Simulation summary

ZrO2 (polar orthorhombic Pca2₁) doped with Sc on 6.25% of the cation sublattice and charge-balanced by vacancies on 1.56% of O sites, (001) film, in-plane biaxial strain +2%, a single quasi-random Zr30Sc2O63 configuration by r2SCAN+rVV10 -> average Bader charge per Sc atom 2.12 e, average Bader charge per Zr atom 2.69 e, average Bader charge per O atom -1.35 e
scandium-doped monoclinic HfO2, S.G. P21/c, 6.25% cation-site doping, O-site vacancies 1.56% compensating and 3.12% uncompensated, stress-free, Hf30Sc2O61 SQS supercell, one configuration by r2SCAN+rVV10 -> average Bader charge per Sc atom 2.11 e, average Bader charge per Hf atom 2.63 e, average Bader charge per O atom -1.36 e
non-polar orthorhombic HfO2 (space group Pbcn) co-doped with 6.25 cat.% Sc and 6.25 cat.% Ta, stress-free, Hf28Sc2Ta2O64 SQS supercell, one configuration by r2SCAN+rVV10 -> average Bader charge per Sc atom 2.15 e, average Bader charge per Hf atom 2.74 e, average Bader charge per Ta atom 3.05 e, average Bader charge per O atom -1.36 e